{"formula": "titanium monocarbide", "sg": "Fm-3m", "case": "interstitial Ge (Ge_i) diffusion", "xc": "r2SCAN", "Bader charge of Ge (in the lowest state) [e]": -0.51, "magnetic moment of Ge (in the lowest state) [μB]": 0, "relaxation volume (in the lowest state) [Å³]": 19.6, "shortest Ge-C distance (in the lowest state) [Å]": 1.99, "shortest Ge-Ti distance (in the lowest state) [Å]": 2.35}
{"formula": "ruthenium monosilicide", "sg": "Pm-3m", "case": "vacancy-assisted Ge migration, on Si's site, paired with a vacancy of Si", "xc": "r2SCAN", "Bader charge of Ge (at the transition state) [e]": 0.40, "magnetic moment of Ge (at the transition state) [μB]": 0, "relaxation volume (at the transition state) [Å³]": 3.1, "shortest Ge-Ru distance (at the transition state) [Å]": 2.52, "shortest Ge-Si distance (at the transition state) [Å]": 2.91}
{"formula": "titanium silicocarbide", "sg": "P6_3/mmc", "case": "single additional Ge atom, having taken the site of one Si, which it pushed off", "xc": "r2SCAN", "Bader charge of Ge [e]": -0.99, "magnetic moment of Ge [μB]": 0, "relaxation volume [Å³]": 10.9, "shortest Ge-Ti distance [Å]": 2.69, "shortest Ge-Si distance [Å]": 3.00}
{"formula": "hafnium mononitride", "sg": "Fm-3m", "case": "vacancy-assisted Ge migration, on Hf's site, paired with a vacancy of Hf", "xc": "r2SCAN", "Bader charge of Ge (in the lowest state) [e]": 1.08, "magnetic moment of Ge (in the lowest state) [μB]": 0, "relaxation volume (in the lowest state) [Å³]": -0.4, "shortest Ge-N distance (in the lowest state) [Å]": 2.06}
{"formula": "germanium", "case": "F–Ga defect pair (F_i–Ga_Ge), at the measured lattice, charge 0", "xc": "r2SCAN", "Bader charge of Ge (one atom 2.5 Å from the defect's centre) [e]": -0.09, "Bader charge of Ge (one atom 2.7 Å from the defect's centre) [e]": 0.44, "Bader charge of Ge (mean over 2 atoms 2.8 Å from the defect's centre) [e]": -0.12, "Bader charge of Ge (mean over 4 atoms 3.8 Å from the defect's centre) [e]": 0.00, "Bader charge of Ge (one atom 4.0 Å from the defect's centre) [e]": -0.02, "Bader charge of Ge (mean over 3 atoms 4.3 Å from the defect's centre) [e]": 0.00}
{"formula": "hexagonal La2O3", "sg": "P-3m1", "case": "Ge on La's site next to Zr on La's site, charge +2, atom: Ge with 4 O at 1.76 to 1.81 Å, part of the defect", "xc": "r2SCAN", "Bader charge of Ge (ground state) [e]": 2.38}
{"formula": "uncovered (100) face of Si0.5Ge0.5, reconstructed into asymmetric dimers with primitive (2×2) periodicity", "case": "surface Ge atom (bonded to Si and 3 Ge, and to W of the adsorbate; 1.7 Å below the adsorbate-free surface's top heavy atom) beside reacted WF6 (split into F5W (on Ge and Si) and F (on Si)), coverage 0.82 per nm²", "xc": "r2SCAN on r2SCAN+rVV10 geometries", "remark": "one random arrangement of the alloy; other products may be lower; less sure, as electrons probably drifted into a level that the hole pulls down", "Bader charge of Ge (with the core hole, counting its charge) [e]": -0.64}
{"formula": "tungsten monocarbide", "sg": "P-6m2", "case": "vacancy-assisted Ge migration, on W's site, paired with a vacancy of W", "xc": "r2SCAN", "Bader charge of Ge (at the transition state) [e]": 1.01, "magnetic moment of Ge (at the transition state) [μB]": 0, "relaxation volume (at the transition state) [Å³]": 2.1, "shortest Ge-C distance (at the transition state) [Å]": 2.17, "shortest Ge-W distance (at the transition state) [Å]": 2.66}
{"formula": "tantalum mononitride", "sg": "P-6m2", "case": "interstitial Ge (Ge_i) diffusion", "xc": "r2SCAN", "Bader charge of Ge (in the lowest state) [e]": -0.48, "magnetic moment of Ge (in the lowest state) [μB]": 0, "relaxation volume (in the lowest state) [Å³]": 23.0, "shortest Ge-N distance (in the lowest state) [Å]": 1.88, "shortest Ge-Ta distance (in the lowest state) [Å]": 2.38}
{"formula": "Mo3Al", "sg": "Pm-3n", "case": "Ge migration by the vacancy mechanism, starting from Ge on Mo's site and a vacancy of Mo, whose lowest pair has Ge moved to Al's site", "xc": "r2SCAN", "Bader charge of Ge (at the transition state) [e]": -0.76, "magnetic moment of Ge (at the transition state) [μB]": 0, "relaxation volume (at the transition state) [Å³]": -1.2, "shortest Ge-Mo distance (at the transition state) [Å]": 2.48, "shortest Ge-Al distance (at the transition state) [Å]": 3.15}
{"formula": "hafnium monocarbide", "sg": "Fm-3m", "case": "vacancy-assisted Ge migration, on Hf's site, paired with a vacancy of Hf", "xc": "r2SCAN", "Bader charge of Ge (at the transition state) [e]": 1.34, "magnetic moment of Ge (at the transition state) [μB]": 0, "relaxation volume (at the transition state) [Å³]": 3.0, "shortest Ge-C distance (at the transition state) [Å]": 1.92}
{"formula": "one Ge interstitial in carbon-doped oxide (SiCOH) with a methyl-to-Si ratio of 1/3", "case": "charge +2, mean over cells' lowest sites", "xc": "r2SCAN", "remark": "the glass is a bond-switching model", "Bader charge of Ge [e]": 1.44, "net spin moment [μB]": 0.0}
{"formula": "adsorbate-free Cu (111) facet", "case": "Ge atom (bonded to 4 O, and to Cu of the surface) of intact adsorbed Ge(OMe)4, coverage 1.14 per nm²", "xc": "r2SCAN on r2SCAN+rVV10 geometries", "remark": "at best metastable, as a reacted form is lower", "Bader charge of Ge (ground state) [e]": 1.69, "Bader charge of Ge (with the core hole, counting its charge) [e]": 1.79, "adsorbate's gain of Bader electrons with the core hole (which overstates the charge transfer)": 0.79}
{"formula": "Ge interstitial in a-Ti47N33O20", "case": "relaxed from the largest voids, mean over sites", "xc": "r2SCAN", "remark": "a learned potential made the glass", "Bader charge of Ge (at the easiest hop's saddle) [e]": -0.35, "Bader volume of Ge (at the easiest hop's saddle) [Å³]": 21.2, "magnetic moment of Ge (at the easiest hop's saddle) [μB]": 0, "distance from Ge to its nearest atom (at the easiest hop's saddle) [Å]": 2.15}